Simulation summary

Formula, Space group, Theory, Permittivity at 633 nm (ε1), Permittivity at 633 nm (ε2)
Ba2RhCuSb2, P-6m2, r²SCAN+rVV10, 3.9, 8.3
YAuGa5, P4/mmm, r2SCAN meta-GGA, -4.6, 30
Sr2Pt2Bi3, C2/m, r²SCAN+rVV10, -3.9, 20
PdPt5Ga2, Pbam, r2SCAN meta-GGA, 11, 41
Zr7Co2Au2, Imm2, r2SCAN meta-GGA, -2.8, 20
Zn2Ga7Al2, C2/m, r2SCAN meta-GGA, -47, 31
Sr2Pt2In3Sn, Cm, r2SCAN meta-GGA, -0.38, 15
Rb2PdI6, Fm-3m, r²SCAN+rVV10, -0.66, 2.9